Calculated properties

TiSiS [P4/nmm] / r²SCAN / magnetic moment: 0.00 μB per atom
CaV3O8 [P21/m] / r2SCAN+U / shear modulus: 46 GPa / Young's modulus: 110 GPa
O3-NaTiO2(0001) slab / r²SCAN / surface energy: 0.90 J/m²
Fe2NiPt(111) slab [P4/mmm] / r²SCAN / work function: 4.87 eV
AlSiCN [P3m1], temperature: 300, grain: 2 / r2SCAN+rVV10 / lattice thermal conductivity along c at 300 K by the Boltzmann equation in r2SCAN: 231.67 W/(m K)
Al3BS6 [P21/c] / r²SCAN / formation energy: -1.02 eV per atom
Ag2Au2Sn [R-3m] / r2SCAN+rVV10 / formation energy: 0.07 eV per atom
La2Pd11Ga3Th4O10 [I4/mmm] / r²SCAN / magnetic moment: 0.00 μB per atom
GaSn2Br5(332) slab [I4/mcm] / r2SCAN+rVV10 / surface energy: 0.22 J/m²
SbSiTe3 [R-3] / DD-r2SCANH with spin-orbit coupling / excess of the least direct gap over the band gap by DD-r2SCANH: 0.00 eV
Bi4PdTe3 [R3m] / HSE06, intrinsic part, bands filled at 300 K / spin Hall conductivity in HSE06: 334 ħ/e S/cm / spin Hall conductivity in HSE06 with the spin along its own flow: 100 ħ/e S/cm
Na4Zn3(AsO4)3Cl [P-43n] / r²SCAN / density: 3.19 g/cm³ / energy above competing phases: 8 meV/atom / cohesive energy: 4.03 eV/atom
HgSi32C32 [P-3m1] / r²SCAN / theoretical band gap: 0.20 eV
Pb3As2 [R-3m] / r²SCAN / root-mean-square Fermi velocity: 6.62 10⁵ m/s / plasma frequency along a: 2.47 eV / plasma frequency along b: 2.47 eV / plasma frequency along c: 2.51 eV
ordered Ge0.25Si0.75(116) slab [I-42d] / r²SCAN (remark: may be polar) / surface energy: 1.46 J/m²
Ba2Sn4Te5Se [P-3m1] / r2SCAN+rVV10 / theoretical band gap: 0.59 eV